Calculated properties

hybrid DFT (HSE06) predicts that an O vacancy with added S near the interface of orthorhombic Hf0.5Zr0.5O2(100) on amorphous SiO2 (0.7 Å into the orthorhombic Hf0.5Zr0.5O2 from interface 1) (remark: one site in one model; a metastable level; this method missed its lab check) has a CTL (+2/+1) relative to the o-Hf0.5Zr0.5O2 VBM of 3.02 eV and a CTL (+1/0) relative to the o-Hf0.5Zr0.5O2 VBM of 2.06 eV.
DFT (r2SCAN) predicts that V_O near the orthorhombic Hf0.5Zr0.5O2(100)/amorphous Al2O3 interface (site in the amorphous Al2O3 film, 3.9 Å off interface 2, CN = 3 (Al)) (remark: one site in one model; a nearby site is lower; a lower state of another sort isn't counted; includes a wider rearrangement of the stack; not converged with the cell's size; a lower structure may be missing; the same calculation in HSE06 missed its lab check) has a CTL (+2/0) relative to the o-Hf0.5Zr0.5O2 VBM of 3.40 eV.